Calculated properties

Crystal	Functional	Remark	ΔE<sub>ST</sub> (singlet minus triplet) [kJ mol⁻¹]
gaseous WCl4	ωB97M-V//ωB97X-D3(BJ)	the singlet is spin-contaminated, so the true gap may be twice this; strong spin-orbit coupling is left out	31.2